{"formula": "Ga2O3 in the amorphous phase", "case": "Ga atom (neighbours O at 1.82, 1.85, 1.85 and 1.91 Å; nearest metal Ga at 2.87 Å; 2.93 Å from the defect) at an O vacancy (charge +2; the missing O was bonded to 2 Ga; nearest metals Ga at 2.5 Å, Ga at 2.9 Å, Ga at 3.2 Å, Ga at 3.4 Å and Ga at 3.6 Å)", "xc": "LAK on r2SCAN geometries", "remark": "such values missed their lab check; a learned potential made the glass; includes a lasting rearrangement of the glass", "⁷¹Ga QCC (C_Q) [MHz]": 26.7, "electric-field-gradient (EFG) asymmetry η": 0.76}
{"formula": "α-quartz SiO2", "sg": "P3221", "case": "B on Si's site next to N on O's site, in its lowest form at each charge", "xc": "HSE", "remark": "the spin is unsure; the supercell may bias an open shell's anisotropy; not checked against measurements", "Fermi level above EV at which the stable charge state changes between 0 and -1, for a hydrostatic volume change of -1.5% [eV]": 3.414, "Fermi level above EV at which the stable charge state changes between 0 and -1, for a hydrostatic volume change of +1.5% [eV]": 3.436, "CTL (0/-1) referenced to the valence band edge, -2% in-plane biaxial strain on (001) [eV]": 3.417, "CTL (0/-1) referenced to the valence band edge, +2% in-plane biaxial strain on (001) [eV]": 3.420, "(0/-1) charge transition level above the VBM at -1% strain under uniaxial stress along [100], most favorable defect orientation [eV]": 3.425, "(0/-1) charge transition level above the VBM at +1% strain under uniaxial stress along [100], most favorable defect orientation [eV]": 3.410}
{"formula": "reaction SeCl(NiPr2)(g) → Se(NiPr2)(g) + Cl(g)", "xc": "r2SCAN-D4//ωB97X-D3(BJ)", "remark": "not checked against measurements", "ΔE_diss(0 K) [eV]": 2.53}
{"formula": "exchange reaction WBr5(g) + GeH4(g) → WHBr4(g) + GeH3Br(g)", "xc": "PBE0-D3(BJ)//ωB97X-D3(BJ)", "remark": "not checked against measurements; strong spin-orbit coupling is left out", "reaction enthalpy ΔHr (298 K) [kJ mol⁻¹]": 3.2}